Simulation summary

Task: estimate the ωB97M-V//PBE0-D3(BJ) result for gaseous NCl.
Answer: electronic ground-state spin multiplicity 3

Task: estimate the r2SCAN result for Pca2₁ ZrO2 with Al on 12.5% and Ta on 12.5% of the cation sites (stress-free, one quasi-random Zr24Al4Ta4O64 cell, single domain, axis 1 the long one and 3 along the polarization as counted from fluorite) (remark: not checked against measurements).
Answer: thin-film piezoelectric coefficient d33,f along c, substrate-clamped -6.30 pm/V

Q: What does LAK on r2SCAN geometries give for a Ga atom (bonded to 4 O at 1.78 to 2.01 Å) in amorphous InGaZnO4 (cooled at 270 K/ps) (defect-free, quenched sample 1) (remark: such values missed their lab check; a learned potential made the glass)?
A: The ⁷¹Ga quadrupole coupling C_Q (eQV_zz/h) is 35.8 MHz.

Q: What does optB88-vdW//rev-vdW-DF2 give for the reaction CH3C(O)N* → CH3CO* + N* on Co(0001) (remark: not checked against measurements)?
A: The reaction energy at infinite separation of the adsorbed species is 0.22 eV.